Compound, Space group, System, Theory, Result
HgPbS2 (11-20) surface, #160, 6.1 Å thin film, r²SCAN, γ_surf 0.26 J m⁻²
TiSi2O6, #5, "erbium on the titanium site, on 1 of 4 sublattice sites", GGA-PBEsol, unit-cell edge length a 9.663 Å; lattice parameter b 4.924 Å; c-axis lattice parameter 5.727 Å; mean dopant–neighbour distance over the 4 closest atoms 2.040 Å; ΔV_atom/V_atom 2.968 %
SnSi, I-4m2, -, GFN1-xTB (tight binding), average volume per atom 18.9 Å3/atom
Sn6Hf2PS15, #8, far configuration, r2SCAN+D3(BJ), total spin moment per cell 2 Bohr magnetons; largest on-site spin moment 0.465 Bohr magnetons
diindium pentatelluride, #36, "atomically thin sheet, 1L nanosheet", DFT-LDA, ionisation energy 5.10 eV
Y2Pd2Pb, P4/mbm, "(100) surface, 3.9 Å film", r²SCAN, work function Φ 3.48 eV
IrK4O4, #87, "neutral iridium interstitial, 36-atom simulation cell", DFT-LDA, calculated width of the largest electronic gap close to EF 0.216 eV; calculated energy separation between the highest filled and lowest empty states 0.020 eV
InMo6As, #200, "mercury on the indium site, on 1 of 4 sublattice sites", GGA-PBEsol, N(E) within ~0.4 eV of EF 0.524 states/eV per atom